Simulation summary

crystal & system & functional & remark & result \\
\hline
alpha-Al2O3 & Al-site Zr neighboring O-site F, charge +1, spin 1/2, about C1 symmetry, nucleus: O with 3 Al at 1.84 to 1.95 Å and 1 Zr at 2.08 Å, 2.08 Å from the atom with the most spin & DFT-HSE06 & - & ¹⁷O isotropic hyperfine coupling constant -0.03 MHz; anisotropic ¹⁷O hyperfine coupling constant b (A∥ = a + 2b) -4.42 MHz; ¹⁷O NQCC -2.44 MHz; quadrupolar asymmetry parameter η_Q 0.87; atomic spin population (Voronoi partitioning) 0.048 electrons; spin-up minus spin-down p occupation in the atom's PAW sphere 0.011 electrons \\
cubic In2O3 & In vacancy neighboring In-site Ga, 6-fold O-coordinated In site (mean distance 2.19 Å) and 6-fold O-coordinated In site (mean distance 2.19 Å), total magnetic moment 3 μB for q = +2 and 2 μB for q = +1 & DFT-r2SCAN & the same atoms are lower as another defect; the host also self-traps holes; such energies were too low in their lab check & E_opt (vertical), hole photoionization to the valence band from charge +2 0.42 eV \\